Simulation summary

the gas-phase dissociative ionization e⁻ + TiF3(NH2) → TiF3⁺ + NH2 + 2 e⁻ | B2GP-PLYP-D3(BJ)//ωB97X-D3(BJ) (remark: not checked against measurements) | thermochemical threshold energy at 0 K 12.91 eV
InGaZnO$_4$ (amorphous, quench rate = 3 K/ps), O atom (bonded to 1 In and 3 Zn; 3.36 Å from the defect) at an O vacancy (charge 0; the missing O was bonded to 1 Ga and 3 Zn; nearest metals Ga at 1.6 Å, Zn at 1.8 Å, Zn at 1.8 Å, Zn at 3.1 Å and Ga at 3.4 Å) | r2SCAN (remark: not checked against measurements; a learned potential made the glass; with the core hole its sign may differ) | initial-state O 1s binding-energy shift (relative to its element's mean in the defect-free film) 0.05 eV | initial-state O 1s binding-energy shift (relative to the same atom without the defect) -0.28 eV
diamond (C), La on a lattice site (LaC), in the growth that favours it most, with chemical potentials relative to the elements of -1.17 eV for La and 0.12 eV for C | r2SCAN with HSE06 band edges (remark: not converged with the cell's size; not checked against measurements) | formation energy with Fermi level at valence band top (charge +1) 19.73 eV | formation energy with Fermi level at valence band top (charge 0) 21.98 eV | formation energy with Fermi level at valence band top (charge -1) 24.89 eV | formation energy with Fermi level in mid gap 21.98 eV
HfI4 adsorbed on dried amorphous SiO2, with strained, exposed Si and 1.4 free OH per nm², coverage 0.69 per nm², intact | rev-vdW-DF2//r2SCAN+rVV10 (remark: the same calculation in r2SCAN+rVV10 missed its lab check; one small patch, and a learned potential made the glass; the surface is metastable, as it has a lower form; at best metastable, as a reacted form is lower in r2SCAN+rVV10) | adsorption energy (negative if bound) -0.93 eV